Computed values

Crystal & Space group & System & Theory & Remark & Result \\
\hline
the gas-phase reaction InMe2Cl + H2O → InMeCl(OH) + CH4 & - & - & transition-state theory on r²SCAN-D4//PBE0-D3(BJ) & not checked against measurements; the barrier from the reactants' complex may be much higher & log10 of the rate per molecule in s⁻¹ under 100 Pa of the co-reactant (200 °C) -1.6; log10 of the rate per molecule in s⁻¹ under 100 Pa of the co-reactant (300 °C) -0.7; log10 of the rate per molecule in s⁻¹ under 100 Pa of the co-reactant (400 °C) -0.2 \\
4H-SiC & P63mc & As on Si's site next to a vacancy of Si, 4H polytype, charge -2, spin 1/2, on the quasi-cubic site of Si and the quasi-cubic site of Si, about C1 symmetry, nucleus: As with 4 C at 1.81 to 1.96 Å, part of the defect, 4.87 Å from the atom with the most spin & PBEsol on HSE06 geometries & the isotropic part lacks core polarization; in a test radical the isotropic part was over 25% off the all-electron value & isotropic ⁷⁵As hyperfine coupling a 4.62 MHz; axial ⁷⁵As hyperfine coupling b (A∥ = a + 2b) 0.73 MHz \\
clean strained-Si (001) surface (2×1, −3.0% in-plane strain) & - & reaction SiH4(g) → SiH3* + H* (dissociative adsorption) at the two atoms of one dimer (bare Si and bare Si), cell cross-section 2.22 nm² parallel to the surface & transition-state theory on rev-vdW-DF2//r²SCAN+rVV10 & r2SCAN+rVV10 missed its lab check on barriers & log10 of the rate of crossing the barrier in s⁻¹ (from the gas at 1 Torr, per free site, 400 °C) 2.4; log10 of the rate of crossing the barrier in s⁻¹ (from the gas at 1 Torr, per free site, 600 °C) 2.6; log10 of the rate of crossing the barrier in s⁻¹ (from the gas at 1 Torr, per free site, 800 °C) 2.7; log10 of the rate of crossing the barrier in s⁻¹ (from the gas at 1 Torr, per free site, 1000 °C) 2.9; log10 of the rate constant of crossing the barrier in s⁻¹ (from the adsorbed state, 400 °C) 9.3; log10 of the rate constant of crossing the barrier in s⁻¹ (from the adsorbed state, 600 °C) 9.9 \\
gaseous ZrEtCl2⁺ & - & singlet, cation of: dichloro(ethyl)zirconium & ωB97X-D3(BJ) & - & Hirshfeld charge on the Zr atom 0.94 e; Hirshfeld charge on the ethyl ligand 0.20 e; Hirshfeld charge on each Cl atom -0.07 e \\
atomic Cl adsorbed on the clean IrO$_{2}$(110) surface & - & surface concentration 0.83E14 cm-2 & rev-vdW-DF2 & the thin slab distorts & shortest bond from adsorbate Cl to surface Ir 2.27 Å \\
hexagonal Ru & P6$_{3}$/mmc, hexagonal & H atom adsorption on the (0001) surface, unreconstructed, with the B step (close-packed, with a triangular microfacet), on the vicinal (01-19) surface with terraces 10.5 Å wide on average, between A and B steps in turn, one H per 8.1 Å of step, with H in the terrace's middle, bonded to 1 Ru of the terrace & GGA-PBEsol & - & height above the unrelaxed terrace 1.58 Å; shortest H-Ru distance 1.64 Å \\
CH$_{3}$C(C)CH adsorbed on the Si-terminated Mo$_{5}$Si$_{3}$(110) surface & - & - & r²SCAN+rVV10//rev-vdW-DF2 & the same calculation in rev-vdW-DF2 missed its lab check & formation energy (against CH4(g) and H2(g)) 4.49 eV \\
amorphous In-Ga-Zn oxide (In:Ga:Zn = 3:1:2) & - & O atom (bonded to 2 In and 2 Zn; 3.04 Å from the defect) at interstitial H (charge -1; as H on metal; nearest metals In at 1.8 Å, Zn at 1.8 Å, In at 2.8 Å, Zn at 2.8 Å and Zn at 3.0 Å) & HSE06 on r²SCAN geometries & such values missed their lab check; a learned potential made the glass; usually not the lowest form at this charge; includes a lasting rearrangement of the glass & quadrupole coupling C_Q of ¹⁷O -2.56 MHz \\
amorphous phase of In-Ga-Zn-O with 4:1:1 cation stoichiometry & - & O atom (bonded to 3 In and 1 Zn at 2.01 to 2.27 Å), defect-free, melt-quenched sample 3 & r²SCAN & such values missed their lab check; a learned potential made the glass & quadrupole coupling C_Q of ¹⁷O 2.78 MHz; field-gradient asymmetry η 0.31 \\
a-In-Zn-O (cation ratio In:Zn = 5:1) & - & O atom (bonded to 3 In; 1.64 Å from the defect) at interstitial H (charge -1; as a hydroxyl; nearest metals In at 2.6 Å, In at 2.7 Å, In at 2.8 Å, In at 2.9 Å and In at 2.9 Å) & r²SCAN & not checked against measurements; a learned potential made the glass; it may ionize in a larger cell; metals trap two of the electrons, and in HSE06 such forms are almost never as stable as charge +1; includes a lasting rearrangement of the glass; without the cell's charged background, about 0.2 eV higher per unit of positive charge; with the core hole its sign may differ & initial-state O 1s binding-energy shift (relative to its element's mean in the defect-free film) 0.17 eV; initial-state O 1s binding-energy shift (relative to the same atom without the defect) 0.23 eV \\
single gas-phase pair of neutral Ag and Cs atoms & - & lowest state found, referenced to the free atoms & scalar-relativistic MP2 & not checked against measurements & interaction energy (1 Å apart) 291.2 eV; interaction energy (1.1 Å apart) 184.3 eV; interaction energy (1.2 Å apart) 118.0 eV; interaction energy (1.3 Å apart) 76.66 eV; interaction energy (1.4 Å apart) 50.35 eV; interaction energy (1.5 Å apart) 33.25 eV \\
amorphous phase of In-Ga-Zn-O with 1:1:4 cation stoichiometry & - & O atom (neighbours Ga at 1.88 Å (which has 5 O), Zn at 1.93 Å (4 O), In at 2.06 Å (5 O)), pristine structure from quench run 1, 1 eV line broadening, absolute energy scale set by the measured peak of ZnO & r²SCAN with a full core hole & not checked against measurements; a learned potential made the glass & peak cross-section of the O K-edge absorption (1st of 5 peaks) 0.89 Mb; peak cross-section of the O K-edge absorption (2nd of 5 peaks) 0.71 Mb; peak cross-section of the O K-edge absorption (3rd of 5 peaks) 0.71 Mb; peak cross-section of the O K-edge absorption (4th of 5 peaks) 0.67 Mb; peak cross-section of the O K-edge absorption (5th of 5 peaks) 0.63 Mb \\